First-principles data

- gaseous TaCl2Br3⁻, doublet, anion of: tribromodichlorotantalum: ωB97X-D3(BJ) minimum Br-Ta-Cl angle 90 degrees, largest ∠Br–Ta–Cl 179 degrees, Cl–Ta–Cl angle 91 degrees